Ba6Al2Se9 (space group No. 87), neutral vacancy on the Se sublattice by r2SCAN+rVV10 -> change of the net moment by a vacancy 0.00 μB
Gd8Lu4Al17Si3O45N3 (space group No. 1) by r2SCAN (remark: the magnetic order is undecided) -> net moment 0.00 μB per atom